compound & space group & system & method & remark & result \\
\hline
model structure 2 for the SiO$_2$-on-Si(001) system & - & regular Si-Si bond with added S (charge 0; 1.6 Å into the Si from the interface; nearest its centre are Si at 1.7 Å, Si at 1.7 Å and O at 2.1 Å) in a stack & PBEsol on HSE06 geometries & atoms' shifts narrowly missed their lab check; one small model of the interface; the passivant doesn't stay bonded at the defect; the named bond stays whole, and another breaks & initial-state Si 2p binding energy shift due to the defect, for a single atom 4.2 Å from the defect centre 0.13 eV; defect-induced initial-state O 1s binding-energy shift averaged over 2 atoms 4.8 Å from the defect center -0.11 eV; initial-state Si 2p binding energy shift due to the defect, for a single atom 5.0 Å from the defect centre -0.08 eV; initial-state O 1s binding energy shift due to the defect, for a single atom 5.1 Å from the defect centre -0.05 eV; defect-induced ΔE$_B$(Si 2p) (initial state, one atom 5.3 Å from the defect center, lower of 2 distinct values there) -0.06 eV; initial-state Si 2p core-electron binding energy shift (ΔCEBE) induced by the defect on one atom lying 5.3 Å from its centre, the higher in value of 2 classes at that radius 0.00 eV \\
CH$_3$C(CH$_2$)NCCHN adsorbed on Ni-terminated δ-Ni$_2$Si(100) (axes b < a < c) & - & - & rev-vdW-DF2 & - & Bader net charge Q$_{ads}$ -1.10 e; change in work function due to adsorption of one adsorbate per 1.05 nm² -0.45 eV; highest harmonic vibrational frequency of the adsorbate 3108 1/cm \\
Ta_6/1T-HfS$_2$ (monolayer) & - & non-reacted adsorption configuration & r²SCAN+rVV10 & this method missed its lab check; rests on an intact structure that is metastable against reacting with the surface & energy of the heaped or upright form less the flat-lying form -1.89 eV \\
magnesium-doped HfO$_2$ in the polar Pca2_1 phase, Mg on 9.38% of cation sites with compensating V_O on 4.69% of O sites & - & zero stress, single Hf$_{29}$Mg$_3$O$_{61}$ SQS, single domain, axis 1 ∥ long axis, axis 3 ∥ P (fluorite reference) & LDA & not checked against measurements; functionals disagree widely & d$_{33}$,f of a substrate-clamped film along the c axis -2.98 pm/V \\
clean W(110) surface & - & surface W atom (bonded to 10 W, and to F of the adsorbate; 0.3 Å above the adsorbate-free surface's top heavy atom) beside reacted hexafluorobutadiene (split into 3 × F (on W) and C4F3 (on W)), adsorbed at an areal density of 0.88/nm² & r²SCAN on r²SCAN+rVV10 geometries & other products may be lower & net Bader charge of the tungsten atom in the ground state 0.56 e; q$_{Bader}$(W) with the core hole (hole charge included) 0.03 e \\
CH$_4$* on Al/Co-terminated CoAl(110) & - & - & rev-vdW-DF2 & this method missed its lab check & adsorption energy E$_{ads}$ (negative = bound) -0.12 eV \\
wurtzite ZnO alloyed with Mg at 33.3% of the cation sites & - & (0001)-oriented film at -3% biaxial strain, single Zn$_{32}$Mg$_{16}$O$_{48}$ special quasirandom structure & r²SCAN+rVV10 & - & effective coordination number of Zn 4.0; mean interatomic distance from Zn to its bonded neighbors 1.952 Å; effective coordination number of Mg 4.0; mean interatomic distance from Mg to its bonded neighbors 1.939 Å; effective coordination number of O 4.0; mean interatomic distance from O to its bonded neighbors 1.948 Å \\
amorphous In-Zn oxide (In:Zn = 1:3) & - & In atom (with a share of the trapped electrons; neighbours O at 2.12, 2.14, 2.27 and 2.38 Å; nearest metal Zn at 2.61 Å; 5.52 Å from the defect) at interstitial H (charge -1; as a hydroxyl; nearest metals In at 2.3 Å, Zn at 2.4 Å, Zn at 2.6 Å, In at 2.7 Å and Zn at 2.7 Å) & LAK on r²SCAN geometries & such values missed their lab check, which had only other elements; a learned potential made the glass; it may ionize in a larger cell; metals trap two of the electrons, and in HSE06 such forms are almost never as stable as charge +1 & C_Q(¹¹⁵In) -237 MHz; quadrupolar asymmetry parameter η$_Q$ 0.65 \\
gaseous CFBrI2 & - & name: bromofluorodiiodomethane & ωB97M-V//ωB97X-D3(BJ) & - & weight of I-centered 5p orbitals in the relaxed anion's excess-electron orbital 52 %; weight of C-centered 2s orbitals in the relaxed anion's excess-electron orbital 18 %; weight of C-centered 2p orbitals in the relaxed anion's excess-electron orbital 14 %; weight of Br-centered 4p orbitals in the relaxed anion's excess-electron orbital 8 %; root-mean-square orbital radius r$_{rms}$ of the excess electron (relaxed anion) 2.4 Å \\
methylated amorphous SiO$_2$ with 2.8 × 10¹⁴ Si-CH$_3$/cm² and 1.4 × 10¹⁴ OH/cm² (SiOCH model) & - & reaction O-H* + Hf(MeCp)2Me(OMe) → O-Hf(MeCp)2Me* + MeOH (Hf(MeCp)2Me(OMe) = methoxo(methyl)bis(methylcyclopentadienyl)hafnium), 1.45 nm² surface unit cell, gas-phase pressure of 10 Pa & transition-state theory on optB88-vdW//r²SCAN+rVV10 & r2SCAN+rVV10 missed its lab check on sticking probabilities; one patch of a glass that a learned potential made; the slab may have a lower form & Arrhenius activation energy of the reaction from the adsorbed state at 250 °C 0.48 eV; log10 of the first-order rate constant for reaction of the adsorbed species, in s⁻¹, at 250 °C 7.4; log10(k$_{rev}$/s⁻¹) at 250 °C 11.7; decadic logarithm of the reaction probability per incident molecule at 250 °C -1.2 \\
hydroxylated monoclinic HfO2(-111), with 2.3 terminal OH and 2.3 bridging OH per nm² & - & C atom (in C8H13HfO; bonded to 3 H and C) of the adsorbed product of the step O-H* + Hf(MeCp)2Me(OMe) → O-Hf(MeCp)Me(OMe)* + MeCpH, coverage 0.76 per nm² & r²SCAN ΔSCF on r²SCAN+rVV10 geometries & not checked against measurements; the product may have lower forms & core-level C 1s binding-energy shift (relative to C bonded to 3 H and C in gaseous Hf(MeCp)2Me(OMe)) -0.30 eV; initial-state part of the C 1s shift (relative to C bonded to 3 H and C in gaseous Hf(MeCp)2Me(OMe)) 0.51 eV; final-state (screening) part of the C 1s shift (relative to C bonded to 3 H and C in gaseous Hf(MeCp)2Me(OMe)) -0.81 eV \\
NbAs & I41md & free-standing 0.59 nm thick (001) film, 4 atomic layers, unlike faces with the top one Nb-terminated, with 8.3 H atoms/nm² adsorbed in an ordered layer on the top face, 300 K, current along the less conductive in-plane <100> axis & r2SCAN & not checked against measurements; magnetic here, unlike the bulk, perhaps spuriously; functionals differ widely on its moments; very sensitive to the Fermi level & ballistic-limit G/W 2.00 G₀/nm; ballistic conductance per unit area 0.263 ×10¹⁵ S/m²; ballistic conductance per unit area relative to bulk 5.21; fraction of bulk conductivity at the same constant scattering time 3.45; majority-spin ballistic conductance fraction G$_{maj}$/(G$_{maj}$ + G$_{min}$) 41 %; ballistic conductance ratio G/G$_{clean}$ (same crystallographic direction) 0.732 \\
short-circuited Rh(001)/PbTiO$_3$(001)/Rh(001) capacitor with a tetragonal P4mm film & - & 17 cation planes thick, ending in PbO, fcc Rh strained to fit the film, abrupt single-domain model & RPBE on r²SCAN+rVV10 geometries & not checked against measurements & out-of-plane electric field in the film (negative when opposite to the polarization) -0.7 MV/cm \\
amorphous InGaZnO4 of low density (4.75 g/cm³) & - & O atom (bonded to 2 In and 1 Zn; 2.98 Å from the defect) at an O vacancy (charge +2; the missing O was bonded to 1 In and 2 Ga; nearest metals Ga at 1.9 Å, Ga at 2.0 Å, In at 2.4 Å, Ga at 3.3 Å and Ga at 3.5 Å) & r2SCAN & not checked against measurements; a learned potential made the glass; without the cell's charged background, about 0.2 eV higher per unit of positive charge; with the core hole its sign may differ & O 1s XPS binding energy shift (initial-state approximation) referenced to the mean of all O sites in the defect-free film 0.12 eV; O 1s binding energy shift without final-state effects, relative to the same atom in the absence of the defect 0.42 eV \\
gaseous BH3(SMe2) & - & name: (dimethyl sulfide)trihydridoboron & B2GP-PLYP-D3(BJ)//ωB97X-D3(BJ) & not checked against measurements & vertical ionization energy 10.12 eV; adiabatic ionization energy 9.07 eV \\
the gas-phase dissociative electron attachment e⁻ + IrCl2Br2 → IrClBr2 + Cl⁻ & - & - & CCSD(T)//ωB97X-D3(BJ) & not checked against measurements; a ground state's spin is unsure & thermochemical threshold at 0 K -1.35 eV \\